{"formula": "tetragonal Ta4AlPb", "sg": "I422, no. 97", "xc": "DFT (LDA)", "theoretical VBM–CBM gap [eV]": 0.00}
{"formula": "Zn3SeTe2", "sg": "C222", "case": "-1.5% biaxial strain in the (001) plane", "xc": "GLLB-SC", "theoretical VBM–CBM gap [eV]": 0.72}